DFT results

Q: What does DFT (r2SCAN) give for VWIrRh5 in Amm2, #38?
A: The average distance d_avg from V to the 12 nearest atoms is 2.691 angstrom.

Q: What does DFT (r2SCAN) give for VB3 in C2/m?
A: The average distance d_avg from V to the 12 nearest atoms is 2.258 angstrom.

Task: estimate the DFT (r2SCAN) result for NbV3Au2 in Amm2, #38.
Answer: average distance d_avg from V to the 12 nearest atoms 2.799 angstrom

Q: What does DFT (r2SCAN) give for TaV3Pt8Ni4 in I222, #23?
A: The average distance d_avg from V to the 12 nearest atoms is 2.690 angstrom.